{"compound": "non-crystalline Ga-Zn oxide of metal composition Ga:Zn = 1:1", "system": "O atom (bonded to 2 Ga and 1 Zn; 3.90 Å from the defect) at interstitial H (charge +1; as a hydroxyl; nearest metals Ga at 2.4 Å, Ga at 2.5 Å, Zn at 2.8 Å, Zn at 2.8 Å and Ga at 3.0 Å)", "method": "r²SCAN", "remark": "not checked against measurements; a learned potential made the glass; without the cell's charged background, about 0.2 eV higher per unit of positive charge; with the core hole its sign may differ", "initial-state O 1s core-level binding energy shift relative to the O average in the defect-free film [eV]": 0.35, "O 1s binding energy shift in the initial-state approximation, relative to the same atom without the defect [eV]": 0.29}
{"compound": "amorphous indium gallium zinc oxide with an atomic ratio of In:Ga:Zn = 3:2:1", "system": "O atom (bonded to 1 In and 2 Ga; 3.97 Å from the defect) at interstitial H (charge +1; as a hydroxyl; nearest metals Ga at 2.5 Å, In at 2.7 Å, Zn at 2.8 Å, Ga at 3.1 Å and In at 3.1 Å)", "method": "r²SCAN", "remark": "not checked against measurements; a learned potential made the glass; includes a lasting rearrangement of the glass; without the cell's charged background, about 0.2 eV higher per unit of positive charge; with the core hole its sign may differ", "initial-state O 1s core-level binding energy shift relative to the O average in the defect-free film [eV]": 0.17, "O 1s binding energy shift in the initial-state approximation, relative to the same atom without the defect [eV]": 0.21}
{"compound": "amorphous In-Ga oxide (In:Ga = 1:2)", "system": "O atom (neighbours Ga at 1.82 Å (which has 4 O), Ga at 1.87 Å (4 O), In at 2.14 Å (5 O)), defect-free, quenched sample 7", "method": "r²SCAN", "remark": "not checked against measurements; a learned potential made the glass", "initial-state O 1s core-level binding energy shift relative to the O average in the defect-free film [eV]": -0.05}
{"compound": "amorphous indium gallium zinc oxide with an atomic ratio of In:Ga:Zn = 1:3:6", "system": "O atom (bonded to 1 Ga and 2 Zn; to 1 Ga and 3 Zn without the defect; 3.13 Å from the defect) at interstitial H (charge +1; as a hydroxyl; nearest metals Zn at 2.3 Å, Zn at 2.4 Å, Zn at 2.5 Å, Zn at 2.6 Å and In at 2.8 Å)", "method": "r²SCAN", "remark": "not checked against measurements; a learned potential made the glass; includes a lasting rearrangement of the glass; without the cell's charged background, about 0.2 eV higher per unit of positive charge; with the core hole its sign may differ", "initial-state O 1s core-level binding energy shift relative to the O average in the defect-free film [eV]": -0.46, "O 1s binding energy shift in the initial-state approximation, relative to the same atom without the defect [eV]": -0.91}
{"compound": "non-crystalline Ga-Zn oxide of metal composition Ga:Zn = 2:1", "system": "O atom (bonded to 2 Ga and 1 Zn; 2.48 Å from the defect) at interstitial H (charge +1; as a hydroxyl; nearest metals Ga at 2.4 Å, Ga at 2.4 Å, Ga at 2.6 Å, Ga at 2.9 Å and Ga at 2.9 Å)", "method": "r²SCAN", "remark": "not checked against measurements; a learned potential made the glass; includes a lasting rearrangement of the glass; without the cell's charged background, about 0.2 eV higher per unit of positive charge; with the core hole its sign may differ", "initial-state O 1s core-level binding energy shift relative to the O average in the defect-free film [eV]": 0.03, "O 1s binding energy shift in the initial-state approximation, relative to the same atom without the defect [eV]": 0.07}
{"compound": "amorphous In-Ga oxide (In:Ga = 2:1)", "system": "O atom (bonded to 1 In and 2 Ga; 3.83 Å from the defect) at an O vacancy (charge +2; the missing O was bonded to 3 In; nearest metals In at 1.8 Å, In at 2.1 Å, In at 2.5 Å, In at 3.3 Å and Ga at 3.3 Å)", "method": "r²SCAN", "remark": "not checked against measurements; a learned potential made the glass; includes a lasting rearrangement of the glass; without the cell's charged background, about 0.2 eV higher per unit of positive charge; with the core hole its sign may differ", "initial-state O 1s core-level binding energy shift relative to the O average in the defect-free film [eV]": -0.26, "O 1s binding energy shift in the initial-state approximation, relative to the same atom without the defect [eV]": -0.13}
{"compound": "amorphous In-Zn oxide (In:Zn = 1:3)", "system": "O atom (bonded to 1 In and 3 Zn; 3.61 Å from the defect) at an O vacancy with one H 2.5 Å away (charge -1; as H on metal; the missing O was bonded to 1 In and 3 Zn; the metals nearest to the vacant site are Zn at 1.5 Å, Zn at 1.7 Å, In at 2.1 Å, Zn at 2.1 Å and Zn at 3.1 Å)", "method": "r²SCAN", "remark": "not checked against measurements; a learned potential made the glass; it may ionize in a larger cell; metals trap two of the electrons, and in HSE06 such forms are almost never as stable as charge +1; without the cell's charged background, about 0.2 eV higher per unit of positive charge; with the core hole its sign may differ", "initial-state O 1s core-level binding energy shift relative to the O average in the defect-free film [eV]": 0.27, "O 1s binding energy shift in the initial-state approximation, relative to the same atom without the defect [eV]": 0.07}
{"compound": "non-crystalline In-Ga oxide of metal composition In:Ga = 1:5", "system": "O atom (bonded to 3 Ga; 3.41 Å from the defect) at interstitial H (charge -1; as a hydroxyl; nearest metals Ga at 2.3 Å, Ga at 2.5 Å, Ga at 2.6 Å, Ga at 2.7 Å and Ga at 2.7 Å)", "method": "r²SCAN", "remark": "not checked against measurements; a learned potential made the glass; metals trap two of the electrons, and in HSE06 such forms are almost never as stable as charge +1; includes a lasting rearrangement of the glass; without the cell's charged background, about 0.2 eV higher per unit of positive charge; with the core hole its sign may differ", "initial-state O 1s core-level binding energy shift relative to the O average in the defect-free film [eV]": -0.35, "O 1s binding energy shift in the initial-state approximation, relative to the same atom without the defect [eV]": -0.28}
{"compound": "amorphous indium gallium zinc oxide with an atomic ratio of In:Ga:Zn = 1:4:1", "system": "O atom (bonded to 3 Ga; 1.55 Å from the defect) at interstitial H (charge -1; as a hydroxyl; nearest metals Ga at 2.5 Å, Zn at 2.5 Å, Ga at 2.5 Å, Ga at 2.5 Å and Ga at 2.7 Å)", "method": "r²SCAN", "remark": "not checked against measurements; a learned potential made the glass; metals trap two of the electrons, and in HSE06 such forms are almost never as stable as charge +1; includes a lasting rearrangement of the glass; without the cell's charged background, about 0.2 eV higher per unit of positive charge; with the core hole its sign may differ", "initial-state O 1s core-level binding energy shift relative to the O average in the defect-free film [eV]": 0.37, "O 1s binding energy shift in the initial-state approximation, relative to the same atom without the defect [eV]": 0.12}
{"compound": "non-crystalline Ga-Zn oxide of metal composition Ga:Zn = 1:2", "system": "O atom (bonded to 2 Ga and 1 Zn; 3.28 Å from the defect) at an O vacancy (charge +2; the missing O was bonded to 1 Ga and 3 Zn; nearest metals Zn at 2.3 Å, Zn at 2.4 Å, Zn at 2.7 Å, Ga at 3.0 Å and Ga at 3.5 Å)", "method": "r²SCAN", "remark": "not checked against measurements; a learned potential made the glass; without the cell's charged background, about 0.2 eV higher per unit of positive charge; with the core hole its sign may differ", "initial-state O 1s core-level binding energy shift relative to the O average in the defect-free film [eV]": -0.10, "O 1s binding energy shift in the initial-state approximation, relative to the same atom without the defect [eV]": -0.02}
{"compound": "non-crystalline Ga-Zn oxide of metal composition Ga:Zn = 1:5", "system": "O atom (bonded to 4 Zn; 3.87 Å from the defect) at interstitial H (charge +1; as a hydroxyl; nearest metals Zn at 2.3 Å, Zn at 2.3 Å, Zn at 2.4 Å, Zn at 2.6 Å and Zn at 2.9 Å)", "method": "r²SCAN", "remark": "not checked against measurements; a learned potential made the glass; without the cell's charged background, about 0.2 eV higher per unit of positive charge; with the core hole its sign may differ", "initial-state O 1s core-level binding energy shift relative to the O average in the defect-free film [eV]": -0.02, "O 1s binding energy shift in the initial-state approximation, relative to the same atom without the defect [eV]": 0.08}
{"compound": "amorphous indium gallium zinc oxide with an atomic ratio of In:Ga:Zn = 2:1:3", "system": "O atom (bonded to 2 In and 2 Zn; 2.83 Å from the defect) at an O vacancy (charge +2; the missing O was bonded to 2 In and 1 Zn; nearest metals Zn at 2.3 Å, In at 2.3 Å, In at 2.8 Å, In at 3.1 Å and In at 3.2 Å)", "method": "r²SCAN", "remark": "not checked against measurements; a learned potential made the glass; without the cell's charged background, about 0.2 eV higher per unit of positive charge; with the core hole its sign may differ", "initial-state O 1s core-level binding energy shift relative to the O average in the defect-free film [eV]": -0.14, "O 1s binding energy shift in the initial-state approximation, relative to the same atom without the defect [eV]": -0.02}
{"compound": "non-crystalline In-Zn oxide of metal composition In:Zn = 2:1", "system": "O atom (bonded to 3 In and 1 Zn; 3.99 Å from the defect) at interstitial H (charge +1; as a hydroxyl; nearest metals Zn at 2.4 Å, In at 2.6 Å, In at 2.7 Å, In at 2.7 Å and Zn at 3.0 Å)", "method": "r²SCAN", "remark": "not checked against measurements; a learned potential made the glass; includes a lasting rearrangement of the glass; without the cell's charged background, about 0.2 eV higher per unit of positive charge; with the core hole its sign may differ", "initial-state O 1s core-level binding energy shift relative to the O average in the defect-free film [eV]": 0.60, "O 1s binding energy shift in the initial-state approximation, relative to the same atom without the defect [eV]": 0.12}
{"compound": "amorphous In-Zn oxide (In:Zn = 1:5)", "system": "O atom (bonded to 3 Zn; to 4 Zn without the defect; 1.56 Å from the defect) at interstitial H (charge +1; as a hydroxyl; nearest metals Zn at 2.4 Å, Zn at 2.5 Å, Zn at 2.5 Å, Zn at 2.6 Å and In at 2.7 Å)", "method": "r²SCAN", "remark": "not checked against measurements; a learned potential made the glass; without the cell's charged background, about 0.2 eV higher per unit of positive charge; with the core hole its sign may differ", "initial-state O 1s core-level binding energy shift relative to the O average in the defect-free film [eV]": -0.29, "O 1s binding energy shift in the initial-state approximation, relative to the same atom without the defect [eV]": -0.48}
{"compound": "amorphous In-Zn oxide (In:Zn = 1:2)", "system": "O atom (bonded to 2 In and 2 Zn; to 2 In and 3 Zn without the defect; 4.00 Å from the defect) at an O vacancy with one H 2.6 Å away (charge -1; as H on metal; the missing O was bonded to 2 In and 1 Zn; the metals nearest to the vacant site are Zn at 1.7 Å, In at 1.7 Å, In at 1.9 Å, In at 3.2 Å and Zn at 3.7 Å)", "method": "r²SCAN", "remark": "not checked against measurements; a learned potential made the glass; metals trap two of the electrons, and in HSE06 such forms are almost never as stable as charge +1; without the cell's charged background, about 0.2 eV higher per unit of positive charge; with the core hole its sign may differ", "initial-state O 1s core-level binding energy shift relative to the O average in the defect-free film [eV]": -0.16, "O 1s binding energy shift in the initial-state approximation, relative to the same atom without the defect [eV]": -0.05}
{"compound": "InGaZnO₄ with an amorphous structure", "system": "O atom (bonded to 1 In, 1 Ga and 2 Zn; 3.98 Å from the defect) at an O vacancy with one H 2.3 Å away (charge -1; as H on metal; the missing O was bonded to 3 In and 1 Ga; the metals nearest to the vacant site are In at 1.9 Å, In at 1.9 Å, Ga at 2.1 Å, In at 2.6 Å and Ga at 3.6 Å)", "method": "r²SCAN", "remark": "not checked against measurements; a learned potential made the glass; it may ionize in a larger cell; metals trap two of the electrons, and in HSE06 such forms are almost never as stable as charge +1; without the cell's charged background, about 0.2 eV higher per unit of positive charge; with the core hole its sign may differ", "initial-state O 1s core-level binding energy shift relative to the O average in the defect-free film [eV]": 0.04, "O 1s binding energy shift in the initial-state approximation, relative to the same atom without the defect [eV]": 0.04}
{"compound": "non-crystalline Ga-Zn oxide of metal composition Ga:Zn = 5:1", "system": "O atom (bonded to 2 Ga and 1 Zn; 2.85 Å from the defect) at an O vacancy holding two H (charge 0; as two H on metals; the missing O was bonded to 3 Ga; nearest metals Ga at 1.7 Å, Ga at 1.9 Å, Ga at 2.0 Å, Ga at 3.2 Å and Zn at 3.2 Å)", "method": "r²SCAN", "remark": "not checked against measurements; a learned potential made the glass; includes a lasting rearrangement of the glass; with the core hole its sign may differ", "initial-state O 1s core-level binding energy shift relative to the O average in the defect-free film [eV]": -0.39, "O 1s binding energy shift in the initial-state approximation, relative to the same atom without the defect [eV]": -0.07}